Measurements on V2O3 (R-3c) find a shear modulus of 81.2 GPa (α-Al2O3 type (trigonal), single crystal, 298 K, Hill average, ultrasonic pulse), a Poisson's ratio of 0.294 (α-Al2O3 type (trigonal), single crystal, 298 K, Hill average, ultrasonic pulse), a C11 of 216 GPa (trigonal, single crystal, 293 K, ultrasonic), a C12 of 71.5 GPa (high-temperature metallic phase, 298 K) and a C13 of 150 GPa (high-temperature metallic phase, 273 K). According to DFT-LDA, karelianite (V2O3) has a polycrystalline shear modulus G of 111 GPa, a Young's modulus (isotropic average) of 292 GPa, a ν_iso of 0.311, an elastic constant C11 of 358 GPa, an elastic constant C12 of 164 GPa and an elastic constant C13 of 216 GPa.